Computed values

Q: What does GGA-PBE give for W (Im-3m) (-1.5% biaxial strain in the (001) plane)?
A: The theoretical density is 19.30 g cm⁻³, the average nearest-neighbor distance is 2.739 Å, the minimum first-shell distance around W is 2.739 Å, the maximum first-shell W–neighbour separation r_max is 2.739 Å and the strain component in the direction normal to (001) is 1.242 %.
When unstrained W (bcc, Im-3m) is measured, the density is 19.3 g/cm³ (wire).

Task: estimate the GGA-PBEsol result for HgLu2O4 (#139).
Answer: theoretical density 9.651 g cm⁻³, average nearest-neighbor distance 2.024 Å, lattice parameter along the a axis 4.234 Å, unit cell dimension c 11.80 Å and average nearest-neighbor distance at the 6-coordinate Hg site 2.206 Å

Q: What does PBE+D3(BJ) give for titanium disulfide (TiS2) (#164)?
A: The theoretical density is 3.461 g cm⁻³, the average nearest-neighbor distance is 2.410 Å, the lattice parameter along the a axis is 3.359 Å, the unit cell dimension c is 5.498 Å and the average nearest-neighbor distance at the 6-coordinate Ti site is 2.410 Å.
In the lab, it shows a density of 3.27 g/cm³ (C6) and a = 3.405, c = 5.691 Å (C6).

Q: What does LDA give for BiInO2Te (#107)?
A: The theoretical density is 8.773 g cm⁻³, the average nearest-neighbor distance is 2.429 Å, the lattice parameter along the a axis is 3.814 Å, the unit cell dimension c is 12.58 Å and the average nearest-neighbor distance at the 21-coordinate Te site is 3.597 Å.

Q: What does GGA-PBEsol give for SrGeCO (#160)?
A: The theoretical density is 4.286 g cm⁻³, the average nearest-neighbor distance is 2.091 Å, the lattice parameter along the a axis is 3.648 Å, the unit cell dimension c is 18.99 Å and the average nearest-neighbor distance at the 4-coordinate Sr site is 2.506 Å.

Task: estimate the GGA-PBE result for cubic perovskite KZnF3 (Pm-3m) (-0.8% uniaxial strain along [001]).
Answer: theoretical density 3.825 g cm⁻³, average nearest-neighbor distance 2.228 Å, minimum first-shell distance around F 2.047 Å, maximum first-shell F–neighbour separation r_max 2.069 Å and strain averaged over the two transverse directions 0.237 %
Measurements on unstrained KZnF3 (cubic perovskite, Pm-3m) find a density of 4.024 g/cm³ (295 K, X-ray density).

Q: What does r²SCAN give for Hf2Zr5N7 (C2/m) (C2/m order with 48% unlike pairs)?
A: The theoretical density is 9.077 g cm⁻³, the average nearest-neighbor distance is 2.259 Å, the lattice parameter along the a axis is 10.73 Å, the b-axis length is 3.225 Å, the unit cell dimension c is 9.684 Å and the lattice angle β of the conventional cell is 95.66 °.

Q: What does GGA-PBEsol give for BaSrZr2O6 (Amm2)?
A: The theoretical density is 5.808 g cm⁻³, the average nearest-neighbor distance is 2.207 Å, the lattice parameter along the a axis is 8.308 Å, the b-axis length is 5.877 Å, the unit cell dimension c is 5.895 Å and the average nearest-neighbor distance at the 6-coordinate Zr site is 2.081 Å.

Q: What does GGA-PBEsol give for beta-lithium aluminide (#227) (under biaxial strain of +1.5% in the (001) plane)?
A: The theoretical density is 1.761 g cm⁻³, the average nearest-neighbor distance is 2.750 Å, the minimum first-shell distance around Li is 2.750 Å, the maximum first-shell Li–neighbour separation r_max is 2.750 Å and the strain component in the direction normal to (001) is -1.627 %.
As measured, unstrained LiAl (δ, cubic, Fd-3m) has a density of 1.725 g/cm³.

Q: What does GGA-PBEsol give for Ba3TiSn2O9 (#164)?
A: The theoretical density is 6.871 g cm⁻³, the average nearest-neighbor distance is 2.183 Å, the lattice parameter along the a axis is 5.765 Å, the unit cell dimension c is 7.063 Å and the average nearest-neighbor distance at the 6-coordinate Ti site is 1.974 Å.

Q: What does r²SCAN give for Cu2SbBr (#166)?
A: The theoretical density is 7.009 g cm⁻³, the average nearest-neighbor distance is 2.690 Å, the lattice parameter along the a axis is 3.602 Å, the unit cell dimension c is 20.80 Å and the average nearest-neighbor distance at the 6-coordinate Cu site is 2.707 Å.

Task: estimate the GGA-PBE result for TaMn (#65).
Answer: theoretical density 13.30 g cm⁻³, average nearest-neighbor distance 2.569 Å, lattice parameter along the a axis 3.188 Å, b-axis length 4.587 Å, unit cell dimension c 4.029 Å and average nearest-neighbor distance at the 14-coordinate Ta site 2.859 Å

Q: What does GGA-PBE give for CdZn3O4 (#8)?
A: The theoretical density is 5.734 g cm⁻³, the average nearest-neighbor distance is 2.026 Å, the lattice parameter along the a axis is 12.38 Å, the b-axis length is 3.363 Å, the unit cell dimension c is 5.860 Å and the lattice angle β of the conventional cell is 117.8 °.

Task: estimate the LDA result for SrCaO2 (R-3m).
Answer: theoretical density 4.504 g cm⁻³, average nearest-neighbor distance 2.427 Å, lattice parameter along the a axis 3.462 Å, unit cell dimension c 17.02 Å and average nearest-neighbor distance at the 6-coordinate O site 2.452 Å

Task: estimate the r²SCAN result for Au2ZnSnS4 (#82).
Answer: theoretical density 6.505 g cm⁻³, average nearest-neighbor distance 2.395 Å, lattice parameter along the a axis 5.717 Å, unit cell dimension c 11.03 Å and average nearest-neighbor distance at the 4-coordinate Au site 2.507 Å

Q: What does GGA-PBE give for Fe5Rh4Ni (P4/m)?
A: The theoretical density is 9.413 g cm⁻³, the average nearest-neighbor distance is 2.549 Å, the lattice parameter along the a axis is 6.600 Å, the unit cell dimension c is 3.036 Å and the average nearest-neighbor distance at the 8-coordinate Ni site is 2.512 Å.